Simulation summary

We ran r2SCAN on orthorhombic LiHo<sub>2</sub>Ni<sub>2</sub>B<sub>6</sub> (Cmmm, no. 65) and found that its r2SCAN resistivity of a square wire of width 8 nm at 300 K is 41.2 μΩ·cm.